[DFT-PBEsol] chalcopyrite CdSiSb2 (remark: doubtful: the gap is so narrow that the bands may be inverted): hole effective mass (harmonic mean over directions) = 0.045 m_0